Computed values

DFT (PBEsol) gives AlNTaTi (space group P-6m2) a ΔE$_{f}$ of -1.0 eV/atom. r2SCAN+rVV10 predicts that FeNZr$_{3}$ (space group Cmcm) has a ΔE$_{f}$ of -0.9 eV/atom. DFT (PBEsol) gives CaRuNiSi2 (space group I-4m2) an atomic volume of 16 Å³/atom. HSE12 predicts that a Bi atom occupying an As lattice site (Bi$_{As}$) in AsSb$_{3}$Sc$_{4}$ (space group Cmmm) (1 of 4 replaced) has a density of electronic states g(E) within roughly 0.4 eV on either side of the Fermi level of 0.106 states/eV per atom. MACE-MPA-0 (machine-learned potential) predicts that AgNiTi$_{4}$ (space group P4/mmm) has an atomic volume of 16 Å³/atom. PET-OMAD-S (machine-learned potential) gives neutral Hf on the Zn site (Hf$_{Zn}$) (site 1 of 3) in AuHf$_{4}$Zn$_{3}$ (space group Pmm2) (32-atom host supercell, chemical potentials taken from the elemental phases) a formation enthalpy of 1.3 eV. PET-MAD-S 1.6 (machine-learned potential) gives a Rb atom occupying a Ba lattice site (Rb$_{Ba}$) (site 2 of 2) in Ba$_{2}$Bi$_{2}$O$_{7}$ (space group Imma) (1 of 8 replaced) a substitution energy of 4.6 eV. r2SCAN+D3(BJ) gives a neutral Mo-on-Nb antisite (site 1 of 2) in Nb2MoVS8 (space group Pmm2) (24-atom cell, from the pure elements) a formation enthalpy of 0.6 eV. HSE06 hybrid DFT gives InMg$_{4}$Pd$_{3}$ (space group P4/mmm) a density of electronic states g(E) within roughly 0.4 eV on either side of the Fermi level of 0.296 states/eV per atom. MEAM (force field) gives the (110) surface plane of Ni$_{5}$V (space group C2/m) (film thickness 9.4 Å) a specific surface energy of 2.2 J/m². DFT (PBEsol) predicts that the (100) surface plane of PdSnZr (space group Pnma) (film thickness 13.0 Å) has a specific surface energy of 1.6 J/m². SevenNet-0 (machine-learned potential) predicts that a neutral missing Mg atom (V$_{Mg}$) (11-fold site) in BaMg$_{6}$Zn$_{4}$ (space group P-6m2) (33-atom host supercell, chemical potentials taken from the elemental phases) has a formation enthalpy of 0.9 eV.